Calculated properties

With LAK, we obtain for K3OBr (space group No. 127) a calculated bandgap of 1.1 eV.
With PET-OMat-S (machine-learned potential), we obtain for aluminum phosphate (space group No. 4) (+2.4% biaxial strain in the (001) plane, other dimensions held) (remark: without LO-TO splitting) a highest Γ-point phonon frequency of 1242 cm^-1.
With PET-OMat-S (machine-learned potential), we obtain for CaNi2Si (space group Pmmn) a lowest optical phonon frequency at Γ (imaginary shown as negative) of 101.0 cm^-1.
Calculations on MgCu2SnSe4 (space group I-4) with MS0 yield a formation energy from the elements of -0.5 eV per atom.
With DFT (LDA), we obtain for MgZn5CdO7 (space group No. 8) a formation energy from the elements of -1.9 eV per atom.
With DFT-PBEsol, we obtain for Hf2V3Cu (space group No. 166) an elastic stiffness constant C33 of 296.4 GPa, an elastic stiffness constant C44 of 76.54 GPa, a direction-averaged Drude plasma frequency of 3.697 eV, an intraband plasma energy for polarisation parallel to the basal plane of 3.841 eV, an ωp ∥ c of 3.391 eV and a direction-averaged ρλ of 10.39 10⁻¹⁶ Ω m².
With r2SCAN+D3(BJ)-ATM, we obtain for YMoO3 (space group No. 62) (+2.4% uniaxial strain along [001], other dimensions held) (remark: not the ground state) a highest spin moment of any atom of 1.928 Bohr magnetons.
With PBE0-1/3, we obtain for LiBa2AgP2 (space group No. 187) a calculated bandgap of 2.2 eV.